DFT results

1. Y_Hf point defect in a-HfO2 sandwiched by Ru(0001) contacts, mixed O/Ru site (5 O, 3 Ru), 2.7 Å from the electrode's outermost plane at interface 1, 10.5×10¹³ cm⁻²: HSE06 (remark: one site in one model; run without spin; only its sign was checked against measurements) electron barrier shift (positive for an increase in effective work function) 0.28 eV
2. La_Al in the TaN(001)/a-Al2O3/TaN(001) stack with 4.8 excess O per nm², site 2.6 Å from the electrode's outer plane (interface 1), 4 O neighbours, 8.0×10¹³ /cm²: HSE06 (remark: one site in one model; includes a wider rearrangement of the stack; only its sign was checked against measurements) electron barrier shift (positive for an increase in effective work function) 0.37 eV
3. Cl on O's site in a stack of monoclinic HfO2(001) between Ti3AlC(001) electrodes, mixed Hf/Ti site (2 Hf, 1 Ti), 2.2 Å from the electrode's outermost plane at interface 1, 7.5×10¹³ cm⁻²: HSE06 (remark: one site in one model; the defect moves or rebonds away from this site; another form of the defect shifts it differently; run without spin; only its sign was checked against measurements) electron barrier shift (positive for an increase in effective work function) -0.01 eV
4. Pt(111)/m-HfO2(010)/Pt(111) stack with an interstitial H, depth in electrode 3.8 Å (from interface 1), sheet density 9.4×10¹³ cm⁻²: LAK (remark: one site in one model; only metastable here; run without spin; only its sign was checked against measurements) electron barrier shift (positive for an increase in effective work function) 0.02 eV
5. O vacancy in a TiN(001)/amorphous HfO2/TiN(001) stack, mixed Hf/Ti site (2 Hf, 1 Ti), 2.0 Å from the electrode's outermost plane at interface 1, 8.6×10¹³ cm⁻²: r²SCAN (remark: one site in one model; only its sign was checked against measurements) electron barrier shift (positive for an increase in effective work function) -0.03 eV
6. O interstitial in a TiN(001)/monoclinic ZrO2(010)/TiN(001) stack containing 5.5 additional O per nm², interface #2, 1.8 Å from the electrode's outermost atomic layer, 9.2×10¹³/cm²: LAK (remark: one site in one model; the defect moves or rebonds away from this site; includes a wider rearrangement of the stack; only its sign was checked against measurements) electron barrier shift (positive for an increase in effective work function) 0.06 eV
7. interstitial H atom in a stack of amorphous SiO2 between two Mo(110) electrodes, with 1.8 excess O atoms per nm², depth in electrode 3.8 Å (from interface 1), sheet density 8.9×10¹³ cm⁻²: PBEsol (remark: one site in one model; includes a wider rearrangement of the stack; only its sign was checked against measurements) electron barrier shift (positive for an increase in effective work function) -0.03 eV
8. extra O atom at an interstitial site in an Pt(111)/a-Al2O3/Pt(111) sandwich, depth in electrode 3.9 Å (from interface 1), sheet density 9.9×10¹³ cm⁻²: r²SCAN (remark: one site in one model; includes a wider rearrangement of the stack; another form of the defect shifts it differently; only its sign was checked against measurements) electron barrier shift (positive for an increase in effective work function) 0.11 eV
9. F on O's site in a stack of amorphous SiO2 between TaN(001) electrodes with 4.0 more O per nm², mixed Si/Ta site (1 Si, 1 Ta), 2.5 Å from the electrode's outermost plane at interface 1, 8.0×10¹³ cm⁻²: LAK (remark: one site in one model; only its sign was checked against measurements) electron barrier shift (positive for an increase in effective work function) -0.33 eV
10. N vacancy in a TaN(001)/amorphous HfO2/TaN(001) stack, electrode site coordinated to 6 Ta, 4.5 Å in from interface 1, density per area 8.0×10¹³ cm⁻²: r²SCAN (remark: one site in one model; only its sign was checked against measurements) electron barrier shift (positive for an increase in effective work function) 0.00 eV
11. C_O defect in a TiN(111)/orthorhombic Hf0.5Zr0.5O2/TiN(111) capacitor, mixed Ti/Zr site (3 Ti, 1 Zr), 1.4 Å from the electrode's outermost plane at interface 1, 6.3×10¹³ cm⁻²: PBEsol (remark: one site in one model; the defect moves or rebonds away from this site; the oxide holds a little charge at the Fermi level; only its sign was checked against measurements) electron barrier shift (positive for an increase in effective work function) -0.01 eV
12. extra H atom at an interstitial site in an amorphous Al2O3 stack between TiN(001) electrodes, O-enriched by 5.2 per nm², interface #1, 2.5 Å from the electrode's outermost atomic layer, 8.6×10¹³/cm²: PBEsol (remark: one site in one model; only its sign was checked against measurements) electron barrier shift (positive for an increase in effective work function) -0.32 eV
13. interstitial H in a stack of amorphous Al2O3 between W(110) electrodes with 6.2 more O per nm², 3.8 Å inside the electrode from interface 1, 8.8×10¹³ per cm²: LAK (remark: one site in one model; only its sign was checked against measurements) electron barrier shift (positive for an increase in effective work function) 0.02 eV
14. W on Hf's site in a stack of orthorhombic Hf0.5Zr0.5O2 between W(001) electrodes, 1.7 Å from the electrode's outer plane at interface 1, at a site bonded to 6 O, 7.5×10¹³ per cm²: HSE06 (remark: one site in one model; the defect moves or rebonds away from this site; includes another atom's leaving its site; another form of the defect shifts it differently; only its sign was checked against measurements) electron barrier shift (positive for an increase in effective work function) 0.32 eV
15. oxygen vacancy in Pt(111)/amorphous ZrO2/Pt(111) capacitor stack, in a-ZrO2, 3.9 Å from the outermost atomic plane of the electrode at interface 1, coordinated by 3 Zr, 9.9×10¹³ cm⁻²: r²SCAN (remark: one site in one model; includes another atom's leaving its site; includes a wider rearrangement of the stack; only its sign was checked against measurements) electron barrier shift (positive for an increase in effective work function) -0.54 eV
16. vacancy on an O site in a stack of m-HfO2(010) with W(110) electrodes on both sides, monoclinic HfO2 region, 4.2 Å away from the last atomic plane of the electrode at interface 1, bonded to 3×Hf, 9.4×10¹³ cm⁻²: HSE06 (remark: one site in one model; only its sign was checked against measurements) electron barrier shift (positive for an increase in effective work function) -0.35 eV
17. extra Cl atom at an interstitial site in an Mo(110)/a-Al2O3/Mo(110) sandwich, interface #1, 2.6 Å from the electrode's outermost atomic layer, 8.9×10¹³/cm²: PBEsol (remark: one site in one model; only its sign was checked against measurements) electron barrier shift (positive for an increase in effective work function) 0.17 eV
18. an O vacancy in a stack of amorphous SiO2 between TiN(001) electrodes with 1.7 more O per nm², 2.0 Å from the electrode's outer plane at interface 1, at a site bonded to 2 Si + 1 Ti, 8.6×10¹³ per cm²: LAK (remark: one site in one model; only its sign was checked against measurements) electron barrier shift (positive for an increase in effective work function) 0.03 eV
19. interstitial N in a TaC(001)/m-HfO2(001)/TaC(001) stack, interface #1, 2.0 Å from the electrode's outermost atomic layer, 7.5×10¹³/cm²: LAK (remark: one site in one model; the defect moves or rebonds away from this site; another form of the defect shifts it differently; only its sign was checked against measurements) electron barrier shift (positive for an increase in effective work function) 0.42 eV